Calculated properties

aqueous cleavage of the Ti-N bond of Ti(NH2)3-NHTi(NH2)3 (a cluster model of a nitrogen-rich nitride of Ti) by acid hydrolysis with H3O⁺, 3 further explicit waters, etchant at 1 mol/L, hydrolysis by r²SCAN-D4/SMD//B3LYP-D4 (remark: this method missed its lab check; the metal has fewer neighbors than in many solids, so may react far more easily than its film; the metal may hold too few waters; ωB97M-V's barriers on metals are below measured ones; forms with a further bridge, which can be much lower, were left out) -> maximum Gibbs energy rise from the reactants or any minimum to a later transition state at 25 °C 47.1 kJ/mol, log₁₀(k_TST/s⁻¹) per bond (25 °C, [etchant] = 1 M) 4.5
cleavage of the Ga–N bond by H₃PO₄ in water for the GaCl₂(H₂O)-NH₂ cluster model of GaN, 3 further explicit waters, etchant at 1 mol/L, a path on which the metal first binds the new group by r²SCAN-D4/SMD//B3LYP-D4 (remark: this method missed its lab check; the metal has fewer neighbors than in many solids, so may react far more easily than its film; the metal may hold too few waters; ωB97M-V's barriers on metals are below measured ones) -> maximum Gibbs energy rise from the reactants or any minimum to a later transition state at 25 °C 56.0 kJ/mol, log₁₀(k_TST/s⁻¹) per bond (25 °C, [etchant] = 1 M) 3.0
aqueous cleavage of the Zn-O bond of Zn(OH)(H2O)2-OSn(OH)3 (a cluster model of an oxide of In, Ga, Zn or Sn, such as IGZO or ITO) by H2O2 (keeping its O-O bond), 3 further explicit waters, etchant at 1 mol/L, an alternative to the lowest path found, a path on which the metal first binds the new group by ωB97M-V/C-PCM//B3LYP-D4 (remark: this method missed its lab check; rough, as a constrained structure stands in for a saddle; the metal has fewer neighbors than in many solids, so may react far more easily than its film; the metal may hold too few waters; ωB97M-V's barriers on metals are below measured ones; forms with a further bridge, which can be much lower, were left out) -> maximum Gibbs energy rise from the reactants or any minimum to a later transition state at 25 °C 39.7 kJ/mol
H₂O₂-mediated In–O bond scission in the In₂O₃ model cluster In(OH)₂(H₂O)-OIn(OH)₂(H₂O) in water without cleavage of the etchant's O–O bond, 3 further explicit waters, etchant at 1 mol/L, a path on which the metal first binds the new group by ωB97M-V/SMD//B3LYP-D4 (remark: this method missed its lab check; the metal has fewer neighbors than in many solids, so may react far more easily than its film; the metal may hold too few waters; ωB97M-V's barriers on metals are below measured ones; forms with a further bridge, which can be much lower, were left out) -> maximum Gibbs energy rise from the reactants or any minimum to a later transition state at 25 °C 43.6 kJ/mol, log₁₀(k_TST/s⁻¹) per bond (25 °C, [etchant] = 1 M) 5.2
Ge–H oxidation reaction between the germanium model cluster GeH(GeH₃)₂-H and H₂O₂ in water, no further explicit waters, etchant at 1 mol/L, one-step oxidation by PBE0-D3(BJ)/SMD//B3LYP-D4 (remark: this method missed its lab check; a closed shell was kept, though an open one is lower; B3LYP-D4 and ωB97M-V disagree, so the saddle may be misplaced; ωB97M-V's barriers for Ge and SiGe are far above those from measured etch rates) -> maximum Gibbs energy rise from the reactants or any minimum to a later transition state at 25 °C 124.3 kJ/mol, log₁₀(k_TST/s⁻¹) per bond (25 °C, [etchant] = 1 M) -9.0
cleavage of the Si–Si bond in the Si cluster model SiH(OH)₂-SiH₃ by aqueous F⁻, 3 further explicit waters, etchant at 1 mol/L, an alternative to the lowest path found, associative path by r²SCAN-D4/SMD//B3LYP-D4 (remark: this method missed its lab check) -> maximum Gibbs energy rise from the reactants or any minimum to a later transition state at 25 °C 41.3 kJ/mol
the aqueous cleavage of the Si-Si bond of Si(OH)3-SiH3 (a cluster model of silicon) by OH⁻ with N(CH3)4⁺, 3 further explicit waters, etchant at 1 mol/L, its parts already together, associative path by LC-ωPBE-D3(BJ)/SMD//B3LYP-D4 (remark: this method missed its lab check) -> maximum Gibbs energy rise from the reactants or any minimum to a later transition state at 25 °C 53.0 kJ/mol, log10 of the per-bond transition state theory rate in s⁻¹ at 25 °C with 1 M preformed etchant complex 3.5
the aqueous cleavage of the Ge-Ge bond of GeH2(GeH3)-GeH3 (a cluster model of germanium) by HF2⁻ with NH4⁺, 3 further explicit waters, etchant at 1 mol/L, its parts already together, direct path with no adduct by ωB97M-V/SMD//B3LYP-D4 (remark: this method missed its lab check; ωB97M-V's barriers for Ge and SiGe are far above those from measured etch rates) -> maximum Gibbs energy rise from the reactants or any minimum to a later transition state at 25 °C 151.2 kJ/mol, log10 of the per-bond transition state theory rate in s⁻¹ at 25 °C with 1 M preformed etchant complex -13.7
the aqueous oxidation of the Ge-Si bond of Ge(OH)2F-SiH3 (a cluster model of SiGe) by peracetic acid, 3 further explicit waters, etchant at 1 mol/L, multistep oxidation by PBE0-D3(BJ)/SMD//B3LYP-D4 (remark: this method missed its lab check; a lower path may exist; ωB97M-V's barriers for Ge and SiGe are far above those from measured etch rates) -> maximum Gibbs energy rise from the reactants or any minimum to a later transition state at 25 °C 72.4 kJ/mol, log₁₀(k_TST/s⁻¹) per bond (25 °C, [etchant] = 1 M) 0.1
hydrolysis of the Si–H bond of SiH₃-H in water, 3 further explicit waters, in pure water, direct path with no adduct by LC-ωPBE-D3(BJ)/SMD//B3LYP-D4 (remark: this method missed its lab check) -> maximum Gibbs energy rise from the reactants or any minimum to a later transition state at 25 °C 126.4 kJ/mol, base-10 logarithm of the per-bond Eyring rate (s⁻¹) in neat water at 25 °C -9.3
aqueous-phase Si–H bond breaking induced by OH⁻ in the SiH₂(GeH₃)–H cluster representing SiGe, 3 further explicit waters, etchant at 1 mol/L, associative path by r²SCAN-D4/SMD//B3LYP-D4 (remark: this method missed its lab check) -> maximum Gibbs energy rise from the reactants or any minimum to a later transition state at 25 °C 63.5 kJ/mol, log₁₀(k_TST/s⁻¹) per bond (25 °C, [etchant] = 1 M) 1.7
the aqueous cleavage of the Si-Ge bond of SiH(GeH3)F-GeH3 (a cluster model of SiGe) by water, 3 further explicit waters, in pure water, associative path by ωB97M-V/C-PCM//B3LYP-D4 (remark: this method missed its lab check; ωB97M-V's barriers for Ge and SiGe are far above those from measured etch rates) -> maximum Gibbs energy rise from the reactants or any minimum to a later transition state at 25 °C 87.0 kJ/mol, base-10 logarithm of the per-bond Eyring rate (s⁻¹) in neat water at 25 °C -2.4
aqueous hydrolysis of the silicon model compound SiH₂(OH)-SiH₂SiH₃ at the Si-Si bond, 3 further explicit waters, in pure water, an alternative to the lowest path found, associative path by PBE0-D3(BJ)/SMD//B3LYP-D4 (remark: this method missed its lab check) -> maximum Gibbs energy rise from the reactants or any minimum to a later transition state at 25 °C 92.7 kJ/mol
aqueous cleavage of the Si-O bond of C8H24O4Si4 (SMILES C[Si]1(C)O[Si](C)(C)O[Si:1](C)(C)[O:2][Si](C)(C)O1, between its mapped atoms) by OH⁻, 3 further explicit waters, etchant at 1 mol/L, associative path by ωB97M-V/C-PCM//B3LYP-D4 (remark: this method missed its lab check) -> maximum Gibbs energy rise from the reactants or any minimum to a later transition state at 25 °C 88.1 kJ/mol, log₁₀(k_TST/s⁻¹) per bond (25 °C, [etchant] = 1 M) -2.6
aqueous Si-N bond scission in Si(NHSiH₃)(NH₂)₂-NHSiH₃ (a cluster representing silicon nitride) by HF in the presence of H₃O⁺, 3 further explicit waters, etchant at 1 mol/L, its parts already together, an alternative to the lowest path found, associative path by ωB97M-V/SMD//B3LYP-D4 (remark: this method missed its lab check; ωB97M-V's Si-N barriers are far below those from measured etch rates) -> maximum Gibbs energy rise from the reactants or any minimum to a later transition state at 25 °C 56.1 kJ/mol
the aqueous cleavage of the Si-O bond of SiF3-OSiH3 (a cluster model of SiO2) by water (helped by NH3), 3 further explicit waters, etchant at 1 mol/L, associative path by ωB97M-V/SMD//B3LYP-D4 (remark: this method missed its lab check) -> maximum Gibbs energy rise from the reactants or any minimum to a later transition state at 25 °C 59.7 kJ/mol, log₁₀(k_TST/s⁻¹) per bond (25 °C, [etchant] = 1 M) 2.3
cleavage of the Si–O bond by HCl in water for the Si(OH)F₂-OSiH₃ cluster model of SiO₂, 3 further explicit waters, etchant at 1 mol/L, its parts already together, an alternative to the lowest path found, associative path by ωB97M-V/C-PCM//B3LYP-D4 (remark: this method missed its lab check) -> maximum Gibbs energy rise from the reactants or any minimum to a later transition state at 25 °C 83.2 kJ/mol
cleavage of the Ti–O bond by HCl in water for the Ti(OH)₃-OTi(OH)₃ cluster model of TiO₂, 3 further explicit waters, etchant at 1 mol/L, its parts already together, a path on which the metal first binds the new group by r²SCAN-D4/SMD//B3LYP-D4 (remark: this method missed its lab check; the metal has fewer neighbors than in many solids, so may react far more easily than its film; the metal may hold too few waters; ωB97M-V's barriers on metals are below measured ones; forms with a further bridge, which can be much lower, were left out) -> maximum Gibbs energy rise from the reactants or any minimum to a later transition state at 25 °C 52.8 kJ/mol, log10 of the per-bond transition state theory rate in s⁻¹ at 25 °C with 1 M preformed etchant complex 3.5
the aqueous cleavage of the Ge-N bond of Ge(OH)3-NH2 (a cluster model of the oxidised surface of a nitride of Ge) by HF with H3O⁺, 3 further explicit waters, etchant at 1 mol/L, its parts already together, associative path by PBE0-D3(BJ)/SMD//B3LYP-D4 (remark: this method missed its lab check) -> maximum Gibbs energy rise from the reactants or any minimum to a later transition state at 25 °C 55.2 kJ/mol, log10 of the per-bond transition state theory rate in s⁻¹ at 25 °C with 1 M preformed etchant complex 3.1
H₃O⁺-promoted hydrolysis of the Si–N bond of the Si3N4 model cluster Si(NH₂)₂F-NHSiH₃ in water, 2 further explicit waters, etchant at 1 mol/L, associative path by PBE0-D3(BJ)/SMD//B3LYP-D4 (remark: this method missed its lab check; probably overstates the barrier, as another protonated group would leave first; another path, with a much lower barrier, may be taken instead; ωB97M-V's Si-N barriers are far below those from measured etch rates) -> maximum Gibbs energy rise from the reactants or any minimum to a later transition state at 25 °C 40.5 kJ/mol, log₁₀(k_TST/s⁻¹) per bond (25 °C, [etchant] = 1 M) 5.7
the aqueous cleavage of the Si-Si bond of Si(SiH3)(OH)2-SiH3 (a cluster model of silicon) by OH⁻ with N(CH3)4⁺, 3 further explicit waters, etchant at 1 mol/L, its parts already together, associative path by r²SCAN-D4/SMD//B3LYP-D4 (remark: this method missed its lab check) -> maximum Gibbs energy rise from the reactants or any minimum to a later transition state at 25 °C 57.8 kJ/mol, log10 of the per-bond transition state theory rate in s⁻¹ at 25 °C with 1 M preformed etchant complex 2.7
acidic Zr–N hydrolysis of Zr(OH)₃-NHZr(OH)₃ (oxidized Zr nitride surface cluster) with H₃O⁺(aq), 3 further explicit waters, etchant at 1 mol/L, hydrolysis by LC-ωPBE-D3(BJ)/SMD//B3LYP-D4 (remark: this method missed its lab check; rough, as its top isn't a saddle; the metal has fewer neighbors than in many solids, so may react far more easily than its film; the metal may hold too few waters; ωB97M-V's barriers on metals are below measured ones; forms with a further bridge, which can be much lower, were left out) -> maximum Gibbs energy rise from the reactants or any minimum to a later transition state at 25 °C 53.6 kJ/mol, log₁₀(k_TST/s⁻¹) per bond (25 °C, [etchant] = 1 M) 3.4
the aqueous cleavage of the Si-Si bond of SiH2-SiH2 in the ring SiH2(SiH2)5 (a cluster model of amorphous silicon) by OH⁻, 3 further explicit waters, etchant at 1 mol/L, associative path by ωB97M-V/C-PCM//B3LYP-D4 (remark: this method missed its lab check) -> maximum Gibbs energy rise from the reactants or any minimum to a later transition state at 25 °C 46.2 kJ/mol, log₁₀(k_TST/s⁻¹) per bond (25 °C, [etchant] = 1 M) 4.7
the aqueous cleavage of the Si-N bond of Si(CH3)2(NH2)-NHSiH3 (a cluster model of SiCN) by H3PO4, 3 further explicit waters, etchant at 1 mol/L, associative path by ωB97M-V/SMD//B3LYP-D4 (remark: this method missed its lab check; ωB97M-V's Si-N barriers are far below those from measured etch rates) -> maximum Gibbs energy rise from the reactants or any minimum to a later transition state at 25 °C 28.3 kJ/mol, log₁₀(k_TST/s⁻¹) per bond (25 °C, [etchant] = 1 M) 7.8
HF-mediated Si–O bond hydrolysis in Si(OH)₃–OSiH₃ (SiO₂ cluster model) in water, 3 further explicit waters, etchant at 1 mol/L, an alternative to the lowest path found, associative path by PBE0-D3(BJ)/SMD//B3LYP-D4 (remark: this method missed its lab check) -> maximum Gibbs energy rise from the reactants or any minimum to a later transition state at 25 °C 87.9 kJ/mol
the aqueous oxidation of the Si-Si bond of Si(OH)F-Si on an edge of a ten-atom cage cut from silicon and capped with H, as on a (100) face (a cluster model of silicon) by HO2⁻, 3 further explicit waters, etchant at 1 mol/L, multistep oxidation by ωB97M-V/C-PCM//B3LYP-D4 (remark: this method missed its lab check; rough, as its top isn't a saddle) -> maximum Gibbs energy rise from the reactants or any minimum to a later transition state at 25 °C 40.4 kJ/mol, log₁₀(k_TST/s⁻¹) per bond (25 °C, [etchant] = 1 M) 5.7
the aqueous oxidation of the Si-H bond of Si(SiH3)(PH2)(OH)-H (a cluster model of silicon with phosphorus) by H2O2, 3 further explicit waters, etchant at 1 mol/L, multistep oxidation by ωB97M-V/SMD//B3LYP-D4 (remark: this method missed its lab check) -> maximum Gibbs energy rise from the reactants or any minimum to a later transition state at 25 °C 120.7 kJ/mol, log₁₀(k_TST/s⁻¹) per bond (25 °C, [etchant] = 1 M) -8.4, log_10 of the second-order transition-state theory rate constant per bond in M⁻¹ s⁻¹ (25 °C, dilute limit) -8.4
OH⁻ attack on a NbO(OH)₂-ONbO(OH)₂ cluster representing Nb₂O₅ with Nb–O bond rupture in aqueous medium, 3 further explicit waters, etchant at 1 mol/L, hydrolysis by PBE0-D3(BJ)/SMD//B3LYP-D4 (remark: this method missed its lab check; the metal has fewer neighbors than in many solids, so may react far more easily than its film; the metal may hold too few waters; ωB97M-V's barriers on metals are below measured ones; forms with a further bridge, which can be much lower, were left out) -> maximum Gibbs energy rise from the reactants or any minimum to a later transition state at 25 °C 44.2 kJ/mol, log₁₀(k_TST/s⁻¹) per bond (25 °C, [etchant] = 1 M) 5.0
the aqueous cleavage of the Si-O bond of Si(OSiH3)2(OH)-OSiH3 (a cluster model of SiO2) by HF with H3PO4, 3 further explicit waters, etchant at 1 mol/L, its parts already together, associative path by LC-ωPBE-D3(BJ)/SMD//B3LYP-D4 (remark: this method missed its lab check) -> maximum Gibbs energy rise from the reactants or any minimum to a later transition state at 25 °C 66.2 kJ/mol, log10 of the per-bond transition state theory rate in s⁻¹ at 25 °C with 1 M preformed etchant complex 1.2
aqueous-phase scission of the silicon–germanium bond in Si(GeH₃)₂(OH)-GeH₃ (a molecular model for SiGe) by the F⁻ ion, 3 further explicit waters, etchant at 1 mol/L, associative path by ωB97M-V/C-PCM//B3LYP-D4 (remark: this method missed its lab check; ωB97M-V's barriers for Ge and SiGe are far above those from measured etch rates) -> maximum Gibbs energy rise from the reactants or any minimum to a later transition state at 25 °C 35.1 kJ/mol, log₁₀(k_TST/s⁻¹) per bond (25 °C, [etchant] = 1 M) 6.7
the aqueous cleavage of the Si-O bond of Si(CH3)(OH)2-OSiH3 (a cluster model of a low-k organosilicate) by HF with H3PO4, 3 further explicit waters, etchant at 1 mol/L, its parts already together, associative path by LC-ωPBE-D3(BJ)/SMD//B3LYP-D4 (remark: this method missed its lab check) -> maximum Gibbs energy rise from the reactants or any minimum to a later transition state at 25 °C 69.1 kJ/mol, log10 of the per-bond transition state theory rate in s⁻¹ at 25 °C with 1 M preformed etchant complex 0.7
the aqueous cleavage of the Zn-O bond of Zn(OH)(H2O)2-OZn(OH)(H2O)2 (a cluster model of an oxide of In, Ga, Zn or Sn, such as IGZO or ITO) by Cl⁻, 3 further explicit waters, etchant at 1 mol/L, an alternative to the lowest path found, a path on which the metal first binds the new group by LC-ωPBE-D3(BJ)/SMD//B3LYP-D4 (remark: this method missed its lab check; rough, as a constrained structure stands in for a saddle; the metal has fewer neighbors than in many solids, so may react far more easily than its film; the metal may hold too few waters; ωB97M-V's barriers on metals are below measured ones; forms with a further bridge, which can be much lower, were left out) -> maximum Gibbs energy rise from the reactants or any minimum to a later transition state at 25 °C 56.0 kJ/mol